{"compound": "Ti2VO4", "space_group": "Imma", "method": "r²SCAN", "max. atomic moment [Bohr magnetons]": 2.01, "net magnetization [T]": 0.15, "absolute spin polarisation at the Fermi level [%]": 100}
{"compound": "Na2CoGeO4", "space_group": "Pmn21", "method": "a learned potential, harmonic, on a structure that the potential relaxed and DFT didn't", "lowest Γ-point optical phonon frequency from a machine-learned potential (negative if imaginary) [cm-1]": 86, "ML-potential frequency of the top Gamma-point phonon excluding the LO shift [cm-1]": 790, "MLIP-predicted frequency of the softest cell-doubling mode (negative for an unstable mode) [cm-1]": 17, "MLIP minimum phonon frequency ω_min (negative if imaginary, otherwise 0) [cm-1]": 0, "MLIP maximum phonon frequency [cm-1]": 818, "average phonon frequency from a machine-learning interatomic potential [cm-1]": 348}
{"compound": "Mn2In2O7", "space_group": "Fd-3m", "method": "Boltzmann equation in r2SCAN", "relative coherence contribution to the lattice thermal conductivity at 300 K (BTE, r2SCAN) [%]": 27.00, "mode-averaged phonon linewidth normalized by frequency at 300 K with the r2SCAN meta-GGA [%]": 4.8}
{"compound": "BaGa4O7", "space_group": "C2/c", "method": "r²SCAN", "E_form [eV per atom]": -2.29}
{"compound": "Cd4Ga2O7", "space_group": "P6_3/mmc", "method": "r²SCAN", "computed electronic band gap [eV]": 0.00}
{"compound": "Ni13Zn3", "space_group": "Im-3m", "method": "r²SCAN", "density [g/cc]": 9.14, "formation energy with respect to competing phases [meV atom⁻¹]": 20, "cohesive energy (E_coh) [eV per atom]": 4.13, "total density of states (TDOS) at EF [per eV per atom]": 0.88}
{"compound": "rock-salt LaBi", "method": "r²SCAN", "E_form [eV per atom]": -1.31, "experiment": "formation enthalpy = -53 kcal/mol (NaCl type)"}
{"compound": "DyInO3", "space_group": "P6_3cm", "system": "temperature: 300", "method": "HSE06", "component of the lattice thermal conductivity tensor along c at 300 K (DFT-HSE06, BTE) [W/m·K]": 11.77}